Calculated properties

[HSE06 (partly with r2SCAN force constants) + T-matrix and Boltzmann transport] 3C-SiC (F-43m), Ga on Si's site, charge -1, no free-carrier scattering, 1e20 defects/cm³ (remark: the same calculation in r2SCAN missed its lab check on dopants that give free carriers; the defect's scattering is probably a little low; may not be converged in the phonon mesh): reduction of the lattice thermal conductivity at 300 K = 52 %, added thermal resistivity at 300 K = 2.0 m K/kW